Simulation summary

r²SCAN gives HfZr2Pt4Sb4 (I-42m, No. 121) (temp. 600 K) a κL along a of 4.0 W/m·K, a lattice contribution to the b-axis thermal conductivity of 4.0 W/m·K and a LTC along the c-axis of 3.9 W/m·K.